compound, symmetry, case, method, remark, result
diamond cubic Si, Fd-3m, "interstitial Os, charge -1, spin 1/2, about D2d symmetry, nucleus: Si with 4 Si at 2.35 to 2.36 Å, 5.95 Å from the atom with the most spin, mean of 8 alike", DD-PBE0 on HSE06 geometries, -, local spin population from Voronoi analysis 0.006 electrons
4H-SiC, P63mc, "interstitial O next to interstitial O, 4H polytype, charge +1, spin 1/2, about Cs symmetry, nucleus: Si with 2 O at 1.58 to 1.70 Å and 2 C at 1.78 Å, 2.61 Å from the atom with the most spin", HSE06, this charge is never the stable one, local spin population from Voronoi analysis 0.018 electrons; s-projected spin magnetization within the atom's PAW sphere 0.002 electrons; p contribution to the site's PAW-sphere spin magnetisation 0.015 electrons; atomic d spin population ρ_d (PAW sphere) 0.001 electrons
baddeleyite-type hafnium oxide, -, "Ru at the Hf position, charge -3, spin 1/2, about C1 symmetry, nucleus: Ru with 4 O at 2.02 to 2.13 Å and 1 Hf at 2.67 Å, part of the defect and with the most spin", PBEsol on HSE06 geometries, this charge is never the stable one, local spin population from Voronoi analysis 0.905 electrons